formula	space group	system	method	calculated Eg (direct) [eV]
monoclinic SnSi3O8	C2, monoclinic	-2.4% biaxial strain in the (001) plane	HSE06@PBE	5.382